DFT results

| formula | space group | system | theory | remark | result |
|---|---|---|---|---|---|
| alpha-Al2O3 | R-3c | Mo on Al's site, net spin 1 μB at charge -2 and 0 μB at charge -3 | HSE06 + one-dimensional multiphonon theory | depends on where the coupling is taken; such values missed their lab check badly, and real capture can be far faster | direct nonradiative multiphonon electron capture cross section at T = 300 K, initial charge state -2 2.4e-24 cm²; direct nonradiative multiphonon electron capture cross section at T = 450 K, initial charge state -2 1.8e-23 cm²; C_n (300 K, direct multiphonon capture, defect charge q = -2 before capture) 4.4e-17 cm³/s; E_a of the electron capture cross section around 300 K, defect initially in charge state -2 0.13 eV |
| beta-Ga2O3 | C2/m | Nb on Ga's site, on the Ga site with 6 O neighbours at a mean 2.00 Å, net spin 0 μB at charge +2 and 1 μB at charge +1 | r2SCAN + one-dimensional multiphonon theory with HSE06 coupling | from an extrapolated curve; other routes probably dominate; such values missed their lab check badly, and real capture can be far faster | direct nonradiative multiphonon electron capture cross section at T = 300 K, initial charge state +2 4.5e-15 cm² |
| wurtzite AlN | P63mc | Al on N's site, net spin 2 μB at charge 0 and 1 μB at charge -1 | r2SCAN + one-dimensional multiphonon theory with HSE06 coupling | from an extrapolated curve; depends on where the coupling is taken; such values missed their lab check badly, and real capture can be far faster | direct nonradiative multiphonon electron capture cross section at T = 300 K, initial charge state 0 1e-18 cm² |
| beta-Si3N4 | P63/m | C on Si's site next to Hf on Si's site, net spin 0 μB at charge -2 and 1 μB at charge -3 | HISS + one-dimensional multiphonon theory with HSE06 coupling | it has rearranged away from the named sites; the repulsion is overstated; such values missed their lab check badly, and real capture can be far faster | direct nonradiative multiphonon electron capture cross section at T = 300 K, initial charge state -2 1.9e-20 cm² |
| α-quartz SiO2 | P3221 | Al on Si's site next to a vacancy of O, net spin 0 μB at charge +1 and 1 μB at charge 0, in a metastable form at charge +1 | DD-r2SCAN + one-dimensional multiphonon theory with HSE06 coupling | it has rearranged away from the named sites; one charge is never the lowest (negative U); the carrier changes its orbital on the way; one vibration describes it poorly; depends on where the coupling is taken; such values missed their lab check badly, and real capture can be far faster | hole capture cross-section σ_p at 300 K via direct multiphonon emission, defect charge q = 0 before capture 2.9e-22 cm² |
| ZnGaInO4 | P2/m | Ga vacancy next to a Zn-on-Ga antisite defect, cation-ordered structure, total magnetic moment 3 μB for q = +1 and 2 μB for q = 0, metastable configuration at q = +1 | DD-r2SCAN + one-dimensional multiphonon theory with HSE06 coupling | the same atoms are lower as another defect; from an extrapolated curve; such values missed their lab check badly, and real capture can be far faster | hole capture cross-section σ_p at 300 K via direct multiphonon emission, defect charge q = 0 before capture 1.4e-14 cm² |
| C | Fd-3m | Ge on C's site next to Mg on C's site, net spin 1 μB at charge -1 and 0 μB at charge -2 | DD-r2SCAN + one-dimensional multiphonon theory with HSE06 coupling | it has rearranged away from the named sites; the pair isn't bound at some charges; such values missed their lab check badly, and real capture can be far faster | direct nonradiative multiphonon electron capture cross section at T = 300 K, initial charge state -1 9.5e-19 cm² |
| baddeleyite-type HfO2 | - | Cu in an interstitial position next to La on the Hf site, spin magnetic moments of 1 and 0 μB in charge states +1 and 0, respectively | DD-r2SCAN + one-dimensional multiphonon theory with HSE06 coupling | one vibration describes it poorly; the host also self-traps holes; from an extrapolated curve; depends on where the coupling is taken; such values missed their lab check badly, and real capture can be far faster | hole capture cross-section σ_p at 300 K via direct multiphonon emission, defect charge q = 0 before capture 3.6e-21 cm² |
| wurtzite GaN | P63mc | As on N's site next to F on N's site, net spin 0 μB at charge +2 and 1 μB at charge +1, in a metastable form at charge +2 | r2SCAN + one-dimensional multiphonon theory with HSE06 coupling | one charge is never the lowest (negative U); from an extrapolated curve; near or past the s-wave limit, so it only shows fast capture; such values missed their lab check badly, and real capture can be far faster | direct nonradiative multiphonon electron capture cross section at T = 300 K, initial charge state +2 1.2e-13 cm² |
| tetragonal TiSrO3 | - | Co on the Ti site, net magnetization 3 μB (q = 0), 4 μB (q = -1), metastable geometry for q = 0 | HSE06 + one-dimensional multiphonon theory | depends on the cell's size; may include a distortion of the host itself; such values missed their lab check badly, and real capture can be far faster | direct nonradiative multiphonon electron capture cross section at T = 300 K, initial charge state 0 7.7e-21 cm²; direct nonradiative multiphonon electron capture cross section at T = 150 K, initial charge state 0 2.6e-21 cm²; direct nonradiative multiphonon electron capture cross section at T = 450 K, initial charge state 0 2.8e-20 cm²; C_n (300 K, direct multiphonon capture, defect charge q = 0 before capture) 8.9e-14 cm³/s; E_a of the electron capture cross section around 300 K, defect initially in charge state 0 0.07 eV |
| zinc-blende GaP | F-43m | Ni on Ga's site, net spin 3 μB at charge 0 and 2 μB at charge -1 | HSE06 + one-dimensional multiphonon theory | from an extrapolated curve; such values missed their lab check badly, and real capture can be far faster | hole capture cross-section σ_p at 300 K via direct multiphonon emission, defect charge q = -1 before capture 2.1e-14 cm²; hole capture cross-section σ_p at 150 K via direct multiphonon emission, defect charge q = -1 before capture 2e-14 cm²; hole capture cross-section σ_p at 450 K via direct multiphonon emission, defect charge q = -1 before capture 1.9e-14 cm²; direct multiphonon rate coefficient for hole capture at T = 300 K into the defect with initial charge q = -1 3e-07 cm³/s; apparent activation energy E_σ for hole capture at charge -1, from the cross-section near 300 K 0.00 eV |
| rutile TiO2 | P42/mnm | Ni on the Ti site, spin magnetic moments of 1 and 0 μB in charge states +1 and 0, respectively | DD-r2SCAN + one-dimensional multiphonon theory with HSE06 coupling | one charge is never the lowest (negative U); the spin is unsure; the same atoms are lower as another defect; depends on the cell's size; the host also self-traps holes; from an extrapolated curve; such values missed their lab check badly, and real capture can be far faster | hole capture cross-section σ_p at 300 K via direct multiphonon emission, defect charge q = 0 before capture 2.6e-15 cm² |
| zircon-type HfSiO4 | - | vanadium on the Hf site, spin magnetic moments of 2 and 3 μB in charge states -1 and -2, respectively | HSE06 + one-dimensional multiphonon theory | from an extrapolated curve; the repulsion is overstated; such values missed their lab check badly, and real capture can be far faster | direct nonradiative multiphonon electron capture cross section at T = 300 K, initial charge state -1 2.5e-21 cm²; direct nonradiative multiphonon electron capture cross section at T = 150 K, initial charge state -1 9e-23 cm²; direct nonradiative multiphonon electron capture cross section at T = 450 K, initial charge state -1 1.5e-20 cm²; C_n (300 K, direct multiphonon capture, defect charge q = -1 before capture) 1.2e-14 cm³/s; E_a of the electron capture cross section around 300 K, defect initially in charge state -1 0.12 eV |
| monoclinic ZrO2 | P21/c | Y on the Zr site, net magnetization 2 μB (q = +1), 1 μB (q = 0), metastable geometry for q = +1 | HSE06 + one-dimensional multiphonon theory | the same atoms are lower as another defect; the host also self-traps holes; from an extrapolated curve; such values missed their lab check badly, and real capture can be far faster | hole capture cross-section σ_p at 300 K via direct multiphonon emission, defect charge q = 0 before capture 5.2e-16 cm²; hole capture cross-section σ_p at 150 K via direct multiphonon emission, defect charge q = 0 before capture 6.2e-17 cm²; hole capture cross-section σ_p at 450 K via direct multiphonon emission, defect charge q = 0 before capture 1.6e-15 cm²; direct multiphonon rate coefficient for hole capture at T = 300 K into the defect with initial charge q = 0 3.3e-09 cm³/s; apparent activation energy E_σ for hole capture at charge 0, from the cross-section near 300 K 0.08 eV |
| cubic InP | F-43m | Cu on the In site, spin magnetic moments of 1 and 0 μB in charge states -1 and -2, respectively | DD-r2SCAN + one-dimensional multiphonon theory with HSE06 coupling | from an extrapolated curve; other routes probably dominate; such values missed their lab check badly, and real capture can be far faster | hole capture cross-section σ_p at 300 K via direct multiphonon emission, defect charge q = -2 before capture 1.8e-22 cm² |
| diamond cubic Si | Fd-3m | Bi on Si's site next to C on Si's site, net spin 0 μB at charge +1 and 1 μB at charge 0 | DD-r2SCAN + one-dimensional multiphonon theory with HSE06 coupling | from an extrapolated curve; depends on where the coupling is taken; such values missed their lab check badly, and real capture can be far faster | hole capture cross-section σ_p at 300 K via direct multiphonon emission, defect charge q = 0 before capture 9.1e-18 cm² |
| c-BN | - | Fe on the B site, net magnetization 0 μB (q = +1), 1 μB (q = 0), metastable geometry for q = 0 | HISS + one-dimensional multiphonon theory with HSE06 coupling | a lower electronic state was found; other routes probably dominate; such values missed their lab check badly, and real capture can be far faster | hole capture cross-section σ_p at 300 K via direct multiphonon emission, defect charge q = 0 before capture 3.8e-20 cm² |
| zinc blende ZnS | F-43m | N on the S site, spin magnetic moments of 1 and 0 μB in charge states +2 and +1, respectively | DD-r2SCAN + one-dimensional multiphonon theory with HSE06 coupling | it has rearranged away from the named sites; such values missed their lab check badly, and real capture can be far faster | hole capture cross-section σ_p at 300 K via direct multiphonon emission, defect charge q = +1 before capture 3.4e-19 cm² |
| ordered Hf0.5Zr0.5O2 | Pc | Hf vacancy, spin magnetic moments of 1 and 0 μB in charge states -1 and -2, respectively | HSE06 + one-dimensional multiphonon theory | such values missed their lab check badly, and real capture can be far faster | direct nonradiative multiphonon electron capture cross section at T = 300 K, initial charge state -1 1.4e-24 cm²; direct nonradiative multiphonon electron capture cross section at T = 450 K, initial charge state -1 5.5e-23 cm²; C_n (300 K, direct multiphonon capture, defect charge q = -1 before capture) 1.2e-17 cm³/s |
| diamond-cubic Ge | - | substitutional In impurity next to a substitutional Al impurity, spin magnetic moments of 1 and 0 μB in charge states -1 and -2, respectively | r2SCAN + one-dimensional multiphonon theory with HSE06 coupling | the pair isn't bound at some charges; such values missed their lab check badly, and real capture can be far faster | direct nonradiative multiphonon electron capture cross section at T = 300 K, initial charge state -1 4.2e-17 cm² |
| cubic ZnSe | - | Zn vacancy, net magnetization 0 μB (q = 0), 1 μB (q = -1), metastable geometry for q = -1 | r2SCAN + one-dimensional multiphonon theory with HSE06 coupling | the spin is unsure; one vibration describes it poorly; one charge would lose its carrier to a band; from an extrapolated curve; other routes probably dominate; such values missed their lab check badly, and real capture can be far faster | hole capture cross-section σ_p at 300 K via direct multiphonon emission, defect charge q = -1 before capture 1.5e-23 cm² |
| A-La2O3 | - | C on the O site, spin magnetic moments of 2 and 1 μB in charge states +2 and +1, respectively | r2SCAN + one-dimensional multiphonon theory with HSE06 coupling | one charge is never the lowest (negative U); the host also self-traps holes; such values missed their lab check badly, and real capture can be far faster | hole capture cross-section σ_p at 300 K via direct multiphonon emission, defect charge q = +1 before capture 7.7e-23 cm² |
| zinc blende GaAs | F-43m | As vacancy next to C on the As site, spin magnetic moments of 1 and 0 μB in charge states +1 and 0, respectively | r2SCAN + one-dimensional multiphonon theory with HSE06 coupling | one charge is never the lowest (negative U); one vibration describes it poorly; one charge would lose its carrier to a band; such values missed their lab check badly, and real capture can be far faster | hole capture cross-section σ_p at 300 K via direct multiphonon emission, defect charge q = 0 before capture 1.6e-19 cm² |
| rutile GeO2 | P42/mnm | Rh on the Ge site, spin magnetic moments of 1 and 0 μB in charge states 0 and -1, respectively | HISS + one-dimensional multiphonon theory with HSE06 coupling | other routes probably dominate; such values missed their lab check badly, and real capture can be far faster | hole capture cross-section σ_p at 300 K via direct multiphonon emission, defect charge q = -1 before capture 2.3e-18 cm² |
| MgO | Fm-3m | interstitial H, net spin 1 μB at charge 0 and 0 μB at charge -1 | r2SCAN + one-dimensional multiphonon theory with HSE06 coupling | one charge is never the lowest (negative U); such values missed their lab check badly, and real capture can be far faster | direct nonradiative multiphonon electron capture cross section at T = 300 K, initial charge state 0 5.2e-14 cm² |
| 3C-SiC | F-43m | interstitial N, net spin 0 μB at charge +1 and 1 μB at charge 0 | r2SCAN + one-dimensional multiphonon theory with HSE06 coupling | the spin is unsure; a lower electronic state was found; such values missed their lab check badly, and real capture can be far faster | hole capture cross-section σ_p at 300 K via direct multiphonon emission, defect charge q = 0 before capture 7e-16 cm² |
| wurtzite ZnO | P63mc | O vacancy next to Ga on the Zn site, net magnetization 0 μB (q = +3), 1 μB (q = +2), metastable geometry for q = +2 | HSE06 + one-dimensional multiphonon theory | one charge is never the lowest (negative U); the pair isn't bound at some charges; other routes probably dominate; the repulsion is overstated; such values missed their lab check badly, and real capture can be far faster | hole capture cross-section σ_p at 300 K via direct multiphonon emission, defect charge q = +2 before capture 1.3e-24 cm²; hole capture cross-section σ_p at 450 K via direct multiphonon emission, defect charge q = +2 before capture 1.2e-23 cm²; direct multiphonon rate coefficient for hole capture at T = 300 K into the defect with initial charge q = +2 1.2e-17 cm³/s |